Computed values

compound  symmetry  functional  result  lab value
C8H24FeGe4N2S10  I-4, tetragonal  r2SCAN+rVV10  hydrostatic pressure coefficient of the energy gap -10.5 meV/GPa; computed band-gap deformation potential dE_g/d ln V 0.20 eV; computed change in the smallest direct energy gap per unit volumetric strain 0.37 eV; normalized volume derivative of the magnetic moment, (V/M)(dM/dV) 0.02; hydrostatic bulk modulus 19.0 GPa  -
InMnLaS3  Pnma, orthorhombic  r2SCAN meta-GGA  hydrostatic pressure coefficient of the energy gap -79.8 meV/GPa; computed band-gap deformation potential dE_g/d ln V 3.27 eV; computed change in the smallest direct energy gap per unit volumetric strain 2.40 eV; normalized volume derivative of the magnetic moment, (V/M)(dM/dV) 0.14; hydrostatic bulk modulus 41.0 GPa  -
Ba2ZnSi2S7  C2/c  r2SCAN+rVV10  hydrostatic pressure coefficient of the energy gap 32.7 meV/GPa; computed band-gap deformation potential dE_g/d ln V -1.43 eV; computed change in the smallest direct energy gap per unit volumetric strain -0.88 eV; hydrostatic bulk modulus 43.7 GPa  -
MoK2H7  C2/c, monoclinic  r2SCAN meta-GGA  hydrostatic pressure coefficient of the energy gap -26.6 meV/GPa; computed band-gap deformation potential dE_g/d ln V 1.03 eV; computed change in the smallest direct energy gap per unit volumetric strain -1.15 eV; normalized volume derivative of the magnetic moment, (V/M)(dM/dV) 0.27; hydrostatic bulk modulus 38.9 GPa  -
GaInZnTe2Se2  C2, monoclinic  r2SCAN+rVV10  hydrostatic pressure coefficient of the energy gap 6.0 meV/GPa; computed band-gap deformation potential dE_g/d ln V -0.23 eV; computed change in the smallest direct energy gap per unit volumetric strain -1.89 eV; hydrostatic bulk modulus 37.7 GPa  -
B3N3H3F3  R-3c, rhombohedral  r2SCAN+rVV10  hydrostatic pressure coefficient of the energy gap 107 meV/GPa; computed band-gap deformation potential dE_g/d ln V -1.74 eV; computed change in the smallest direct energy gap per unit volumetric strain -1.76 eV; hydrostatic bulk modulus 16.2 GPa  -
C8H18Si2  P2_1/c, monoclinic  r2SCAN+rVV10  hydrostatic pressure coefficient of the energy gap -135 meV/GPa; computed band-gap deformation potential dE_g/d ln V 1.14 eV; computed change in the smallest direct energy gap per unit volumetric strain 1.14 eV; hydrostatic bulk modulus 8.4 GPa  -
Sr2Ca(BO3)2  C2/m  r2SCAN meta-GGA  hydrostatic pressure coefficient of the energy gap 36.6 meV/GPa; computed band-gap deformation potential dE_g/d ln V -3.52 eV; computed change in the smallest direct energy gap per unit volumetric strain -3.63 eV; hydrostatic bulk modulus 96.3 GPa  -
GaInAu2O6  C2/c, monoclinic  r2SCAN meta-GGA  hydrostatic pressure coefficient of the energy gap 17.7 meV/GPa; computed band-gap deformation potential dE_g/d ln V -2.54 eV; computed change in the smallest direct energy gap per unit volumetric strain -1.98 eV; hydrostatic bulk modulus 144 GPa  -
TiSc4O4Se4  C2/m, monoclinic  r2SCAN meta-GGA  hydrostatic pressure coefficient of the energy gap -9.7 meV/GPa; computed band-gap deformation potential dE_g/d ln V 0.85 eV; computed change in the smallest direct energy gap per unit volumetric strain 2.62 eV; hydrostatic bulk modulus 87.3 GPa  -
perovskite potassium cobalt fluoride  Pm-3m, cubic  r2SCAN+U  hydrostatic pressure coefficient of the energy gap -14.7 meV/GPa; computed band-gap deformation potential dE_g/d ln V 1.21 eV; computed change in the smallest direct energy gap per unit volumetric strain 1.33 eV; normalized volume derivative of the magnetic moment, (V/M)(dM/dV) 0.07; hydrostatic bulk modulus 82.3 GPa  bulk modulus 78.67 GPa (cubic perovskite, 298 K, adiabatic, from single-crystal elastic constants, ultrasonic pulse)
BiSb3Se6  P21/m  r2SCAN+rVV10  hydrostatic pressure coefficient of the energy gap -10.5 meV/GPa; computed band-gap deformation potential dE_g/d ln V 0.29 eV; hydrostatic bulk modulus 27.8 GPa  -
paraelectric hexagonal yttrium manganite  -  r2SCAN+U  hydrostatic pressure coefficient of the energy gap 8.9 meV/GPa; computed band-gap deformation potential dE_g/d ln V -1.52 eV; computed change in the smallest direct energy gap per unit volumetric strain -2.18 eV; normalized volume derivative of the magnetic moment, (V/M)(dM/dV) 0.29; hydrostatic bulk modulus 171 GPa  -
La2SrO4  Fd-3m, cubic  r2SCAN meta-GGA  hydrostatic pressure coefficient of the energy gap 45.2 meV/GPa; computed band-gap deformation potential dE_g/d ln V -4.28 eV; computed change in the smallest direct energy gap per unit volumetric strain -4.28 eV; hydrostatic bulk modulus 94.7 GPa  -
AuLaSrTe2S  Cmcm, orthorhombic  r2SCAN+rVV10  hydrostatic pressure coefficient of the energy gap -27.6 meV/GPa; computed band-gap deformation potential dE_g/d ln V 1.37 eV; computed change in the smallest direct energy gap per unit volumetric strain 0.36 eV; hydrostatic bulk modulus 49.5 GPa  -
Nb2TiBaO8  C2/m, monoclinic  r2SCAN meta-GGA  hydrostatic pressure coefficient of the energy gap 17.6 meV/GPa; computed band-gap deformation potential dE_g/d ln V -0.59 eV; computed change in the smallest direct energy gap per unit volumetric strain -2.48 eV; hydrostatic bulk modulus 33.7 GPa  -